Q: What does SevenNet-l3i5 (machine-learned potential) give for MnVAsSb (P3m1)?
A: The frequency of the lowest Γ-point optical mode (negative values denote imaginary frequencies) is 129.4 cm⁻¹.

Q: What does DFT (PBE) give for B2NP (R3m) (+3% biaxial strain in the (0001) plane, other dimensions held)?
A: The frequency of the lowest Γ-point optical mode (negative values denote imaginary frequencies) is 295.3 cm⁻¹.

Task: estimate the PET-OMat-S (machine-learned potential) result for NbC (P-6m2).
Answer: frequency of the lowest Γ-point optical mode (negative values denote imaginary frequencies) 397.9 cm⁻¹

Task: estimate the vdW-DF2 result for Cd2SeTe (R3m) (+3% biaxial strain in the (0001) plane, other dimensions held).
Answer: frequency of the lowest Γ-point optical mode (negative values denote imaginary frequencies) 32.28 cm⁻¹

Task: estimate the DFT (PBEsol) result for NaK2Cl3 (P-3m1) (-0.75% biaxial strain in the (0001) plane).
Answer: frequency of the lowest Γ-point optical mode (negative values denote imaginary frequencies) 77.08 cm⁻¹, mean high-frequency relative permittivity 2.465, orientationally averaged refractive index in the long-wavelength limit 1.570 and extraordinary minus ordinary refractive index 0.006

Task: estimate the GFN1-xTB (tight binding) result for ordered Sn0.5Ge0.5 (P63mc) (+1.2% uniaxial strain along [0001]).
Answer: frequency of the lowest Γ-point optical mode (negative values denote imaginary frequencies) 30.08 cm⁻¹

Task: estimate the PET-OMat-S+D3(BJ) (machine-learned potential) result for AlGa2In3P6 (P3m1).
Answer: frequency of the lowest Γ-point optical mode (negative values denote imaginary frequencies) 36.17 cm⁻¹

Task: estimate the MACE-MPA-0+D3(BJ) (machine-learned potential) result for HfGeO4 (Pmn21).
Answer: frequency of the lowest Γ-point optical mode (negative values denote imaginary frequencies) 90.11 cm⁻¹

Q: What does r2SCAN meta-GGA give for cubic BiLi3?
A: The frequency of the lowest Γ-point optical mode (negative values denote imaginary frequencies) is 154.9 cm⁻¹.

Task: estimate the PET-OMAD-S (machine-learned potential) result for dhcp Pd.
Answer: frequency of the lowest Γ-point optical mode (negative values denote imaginary frequencies) 51.84 cm⁻¹

Q: What does DFT (PBEsol) give for AlBN2 (P3m1) (-4.5% biaxial strain in the (0001) plane)?
A: The frequency of the lowest Γ-point optical mode (negative values denote imaginary frequencies) is 293.8 cm⁻¹ and the mean high-frequency relative permittivity is 5.024.

Q: What does DFT (PBEsol) give for Hf2ZrC3 (I4/mmm)?
A: The frequency of the lowest Γ-point optical mode (negative values denote imaginary frequencies) is 134.2 cm⁻¹.

Q: What does r2SCAN meta-GGA give for ordered GaP0.5Sb0.5 (P-4m2)?
A: The frequency of the lowest Γ-point optical mode (negative values denote imaginary frequencies) is 73.48 cm⁻¹.

Q: What does DFT (PBEsol) give for SnZnTi2 (Pmmm) (at 4.5 GPa)?
A: The frequency of the lowest Γ-point optical mode (negative values denote imaginary frequencies) is 122.1 cm⁻¹.

Q: What does DFT (PBE) give for ordered Si0.5Ge0.5 (R-3m) (+3% uniaxial strain along [11-20], other dimensions held)?
A: The frequency of the lowest Γ-point optical mode (negative values denote imaginary frequencies) is 83.84 cm⁻¹.

Task: estimate the SevenNet-0 (machine-learned potential) result for MgSr3HF7 (Amm2).
Answer: frequency of the lowest Γ-point optical mode (negative values denote imaginary frequencies) -123.0 cm⁻¹

Q: What does SevenNet-l3i5 (machine-learned potential) give for a sheet of TiSTe (+2% biaxial strain in its plane)?
A: The frequency of the lowest Γ-point optical mode (negative values denote imaginary frequencies) is 93.53 cm⁻¹.

Q: What does DFT (PBEsol) give for β-Si3N4 (at 15 GPa)?
A: The frequency of the lowest Γ-point optical mode (negative values denote imaginary frequencies) is 161.0 cm⁻¹.

Task: estimate the PET-OMat-S (machine-learned potential) result for a sheet of MoS2.
Answer: frequency of the lowest Γ-point optical mode (negative values denote imaginary frequencies) 276.2 cm⁻¹

Task: estimate the PET-OMAD-S (machine-learned potential) result for ordered Hf0.375Ti0.625N (Pmmm).
Answer: frequency of the lowest Γ-point optical mode (negative values denote imaginary frequencies) 112.0 cm⁻¹

Task: estimate the DFT (PBEsol) result for LaAg2 (P6/mmm).
Answer: frequency of the lowest Γ-point optical mode (negative values denote imaginary frequencies) 75.49 cm⁻¹

Q: What does r2SCAN meta-GGA give for WSiC2 (P63mc) (+3% biaxial strain in the (0001) plane)?
A: The frequency of the lowest Γ-point optical mode (negative values denote imaginary frequencies) is 56.71 cm⁻¹.

Task: estimate the DFT-LDA result for Ta2W (P-3m1).
Answer: frequency of the lowest Γ-point optical mode (negative values denote imaginary frequencies) 125.8 cm⁻¹

Q: What does MACE-MPA-0 (machine-learned potential) give for Pb2TiHfO6 (P4/mmm)?
A: The frequency of the lowest Γ-point optical mode (negative values denote imaginary frequencies) is -200.6 cm⁻¹.